First-principles data

| crystal | space group | theory | shear modulus [GPa] | Young's modulus [GPa] |
|---|---|---|---|---|
| ScAuGe | P63mc | LDA | 54 | 142 |
| Mo$_5$Ge$_3$ | I4/mcm | r²SCAN | 106 | 276 |
| LiAg$_4$F$_5$ | I4 | r2SCAN+rVV10 | 18 | 49 |
| SrAl2O4 | P21 | r²SCAN | 49 | 123 |
| Th$_2$NiP$_2$ | P6$_3$/mmc | r²SCAN | 70 | 178 |
| Zr4CuGe | P4/mcc | r²SCAN | 29 | 80 |
| Ga$_4$Sb$_3$P | P$\bar{4}$3m | r2SCAN+rVV10 | 39 | 96 |
| Nb$_3$Ni$_3$C | Fd$\bar{3}$m | r²SCAN | 110 | 282 |
| NaSrTeF | P4/nmm | r2SCAN+rVV10 | 22 | 55 |
| InAlBi$_2$ | I$\bar{4}$2d | r²SCAN | 21 | 54 |
| Zr$_2$V$_2$C$_3$ | R$\bar{3}$m | r²SCAN | 88 | 232 |
| Rb$_2$S$_2$ | P$\bar{6}$2m | r²SCAN | 8 | 21 |